With PBE, we obtain for a neutral Mo vacancy (next to 6 N) in NbMo2CN2 in P3m1 (24-atom cell) a mean outward relaxation of the nearest neighbours around the defect of 0.069 Å and a max. displacement of host atoms of 0.131 Å.
With PBE, we obtain for neutral V<sub>Se</sub> in tetragonal Li<sub>4</sub>PbSe<sub>2</sub>I<sub>2</sub> in P4/mmm (calculated in a cell of 36 atoms) a mean outward relaxation of the nearest neighbours around the defect of 0.157 Å and a max. displacement of host atoms of 0.192 Å.
With PBEsol, we obtain for neutral V<sub>O</sub> (next to 2 Sc and 1 Zr) in monoclinic Sc<sub>4</sub>HfZrO<sub>10</sub> in Pm (calculated in a cell of 32 atoms) a mean outward relaxation of the nearest neighbours around the defect of 0.023 Å and a max. displacement of host atoms of 0.107 Å.
With PBE, we obtain for a neutral Ge-on-Zn antisite in ZnGeN2 in R-3m (28-atom cell) a mean outward relaxation of the nearest neighbours around the defect of 0.014 Å and a max. displacement of host atoms of 0.034 Å.
Calculations on neutral Te<sub>S</sub> in tetragonal Zn<sub>4</sub>Te<sub>2</sub>SeS in P-42m (calculated in a cell of 32 atoms) with PBEsol yield a mean outward relaxation of the nearest neighbours around the defect of 0.236 Å and a max. displacement of host atoms of 0.237 Å.
With PBE+D3(BJ), we obtain for neutral Ga<sub>Te</sub> (site 2 of 2) in trigonal In<sub>5</sub>GaTe<sub>2</sub>Se<sub>4</sub> in P3m1 (calculated in a cell of 36 atoms) a mean outward relaxation of the nearest neighbours around the defect of -0.396 Å and a max. displacement of host atoms of 0.598 Å.
Calculations on neutral V<sub>Li</sub> in cubic perovskite LiSrH<sub>3</sub> (calculated in a cell of 40 atoms) with PBEsol yield a mean outward relaxation of the nearest neighbours around the defect of 0.045 Å and a max. displacement of host atoms of 0.061 Å.
With LDA, we obtain for neutral V<sub>Co</sub> (next to 3 Co, 6 Ge and 2 Ni) in trigonal NiCo<sub>2</sub>Ge<sub>2</sub> in P3m1 (calculated in a cell of 30 atoms) a mean outward relaxation of the nearest neighbours around the defect of -0.008 Å and a max. displacement of host atoms of 0.074 Å.
Calculations on neutral V<sub>Ni</sub> (site 2 of 2) in tetragonal Ni<sub>3</sub>Si in P4/mmm ((001)-oriented, in-plane biaxial strain of +2%, supercell size 32 atoms) with PBEsol yield a mean outward relaxation of the nearest neighbours around the defect of -0.030 Å and a max. displacement of host atoms of 0.053 Å.
With r2SCAN+rVV10, we obtain for neutral V<sub>Sb</sub> in trigonal ScGe<sub>2</sub>SbTe<sub>5</sub> in P3m1 (calculated in a cell of 36 atoms) a mean outward relaxation of the nearest neighbours around the defect of -0.070 Å and a max. displacement of host atoms of 0.266 Å.
With PBE, we obtain for a neutral Hg vacancy in HgAlInS2Se2 in C2 (35-atom cell) a mean outward relaxation of the nearest neighbours around the defect of -0.232 Å and a max. displacement of host atoms of 0.331 Å.
Calculations on neutral B<sub>As</sub> (site 5 of 6) in trigonal GaB<sub>2</sub>As<sub>3</sub> in P3m1 (calculated in a cell of 36 atoms) with r2SCAN yield a mean outward relaxation of the nearest neighbours around the defect of -0.319 Å and a max. displacement of host atoms of 0.518 Å.
Calculations on neutral V<sub>N</sub> (next to 2 Al and 2 Ga) in monoclinic InGa<sub>3</sub>Al<sub>2</sub>N<sub>6</sub> in Cm (calculated in a cell of 36 atoms) with PBEsol yield a mean outward relaxation of the nearest neighbours around the defect of -0.006 Å and a max. displacement of host atoms of 0.177 Å.
With PBE, we obtain for a neutral Ge vacancy in beta-MoGe2 in I4/mmm (27-atom cell) a mean outward relaxation of the nearest neighbours around the defect of -0.026 Å and a max. displacement of host atoms of 0.323 Å.
Calculations on neutral V<sub>Al</sub> (6-fold site) in monoclinic YAl<sub>3</sub>O<sub>6</sub> in C2/m (calculated in a cell of 30 atoms) with PBE yield a mean outward relaxation of the nearest neighbours around the defect of 0.235 Å and a max. displacement of host atoms of 0.419 Å.
Calculations on neutral In<sub>Sc</sub> in rhombohedral YSc<sub>2</sub>InN<sub>4</sub> in R-3m (calculated in a cell of 32 atoms) with r2SCAN yield a mean outward relaxation of the nearest neighbours around the defect of 0.046 Å and a max. displacement of host atoms of 0.063 Å.
Calculations on neutral Te<sub>Mo</sub> in 2H-MoTe<sub>2</sub> (calculated in a cell of 24 atoms) with rev-vdW-DF2 yield a mean outward relaxation of the nearest neighbours around the defect of 0.273 Å and a max. displacement of host atoms of 0.618 Å.
Calculations on a neutral Ge vacancy (next to 4 Ge) in SnGe4C in P3m1 (24-atom cell) with PBE yield a mean outward relaxation of the nearest neighbours around the defect of -0.609 Å and a max. displacement of host atoms of 1.923 Å.
Calculations on neutral V<sub>Sn</sub> in tetragonal SnGe<sub>3</sub> in P-4m2 (calculated in a cell of 32 atoms) with PBE yield a mean outward relaxation of the nearest neighbours around the defect of -0.444 Å and a max. displacement of host atoms of 0.533 Å.
With PBE, we obtain for a neutral Ga-on-In antisite (site 2 of 2) in InGaAsSb in Pm (32-atom cell) a mean outward relaxation of the nearest neighbours around the defect of -0.129 Å and a max. displacement of host atoms of 0.134 Å.
Calculations on neutral B<sub>Ni</sub> in orthorhombic FeNiB in Ima2 (calculated in a cell of 24 atoms) with PBEsol yield a mean outward relaxation of the nearest neighbours around the defect of -0.031 Å and a max. displacement of host atoms of 0.221 Å.
Calculations on neutral C<sub>N</sub> in rhombohedral HfZrCN in R3m (calculated in a cell of 28 atoms) with LDA yield a mean outward relaxation of the nearest neighbours around the defect of -0.005 Å and a max. displacement of host atoms of 0.011 Å.
Calculations on neutral V<sub>Ti</sub> in TiN (calculated in a cell of 32 atoms) with PBEsol yield a mean outward relaxation of the nearest neighbours around the defect of 0.035 Å and a max. displacement of host atoms of 0.057 Å.
Calculations on neutral V<sub>C</sub> in trigonal HfWCN in P3m1 (calculated in a cell of 36 atoms) with r2SCAN yield a mean outward relaxation of the nearest neighbours around the defect of 0.029 Å and a max. displacement of host atoms of 0.039 Å.
With PBE, we obtain for neutral V<sub>O</sub> in cubic WO<sub>3</sub> (calculated in a cell of 32 atoms) a mean outward relaxation of the nearest neighbours around the defect of 0.104 Å and a max. displacement of host atoms of 0.104 Å.
With PBEsol, we obtain for the neutral Ga vacancy (V_Ga) (site 2 of 2) in InAlGa2O6 in #8 (cell size N_atoms = 30) a mean outward relaxation of the nearest neighbours around the defect of 0.173 Å and a max. displacement of host atoms of 0.335 Å.
With PBEsol, we obtain for neutral Pd<sub>Se</sub> in cubic PdSbSe in P2<sub>1</sub>3 (calculated in a cell of 24 atoms) a mean outward relaxation of the nearest neighbours around the defect of -0.047 Å and a max. displacement of host atoms of 0.483 Å.
With r2SCAN, we obtain for neutral V<sub>Nb</sub> in monoclinic TiNbMoSi<sub>6</sub> in P2 (calculated in a cell of 36 atoms) a mean outward relaxation of the nearest neighbours around the defect of -0.071 Å and a max. displacement of host atoms of 0.158 Å.
With PBEsol, we obtain for neutral Ga<sub>In</sub> (site 1 of 4) in triclinic In<sub>4</sub>YGaAl<sub>6</sub>N<sub>12</sub> in P1 (calculated in a cell of 24 atoms) a mean outward relaxation of the nearest neighbours around the defect of -0.147 Å and a max. displacement of host atoms of 0.156 Å.
Calculations on neutral V<sub>N</sub> (next to 4 Ga) in tetragonal Ga<sub>2</sub>AlN<sub>3</sub> in I-4m2 (calculated in a cell of 30 atoms) with PBE yield a mean outward relaxation of the nearest neighbours around the defect of -0.074 Å and a max. displacement of host atoms of 0.132 Å.
Calculations on a neutral Ga vacancy (site 2 of 3) in Ga5Al2Sb7 in Imm2 (28-atom cell) with PBEsol yield a mean outward relaxation of the nearest neighbours around the defect of -0.389 Å and a max. displacement of host atoms of 0.521 Å.
Calculations on neutral V<sub>Se</sub> (next to 3 Pt) in trigonal TiPtSe<sub>4</sub> in P-3m1 (calculated in a cell of 24 atoms) with PBE+D3(BJ) yield a mean outward relaxation of the nearest neighbours around the defect of 0.007 Å and a max. displacement of host atoms of 0.046 Å.